- HgZn4Te5 (space group Imm2): r2SCAN meta-GGA volume 29.8 Å³ per atom
- Ag2CuAl4 (space group Cm): HSE06 hybrid DFT volume 15.9 Å³ per atom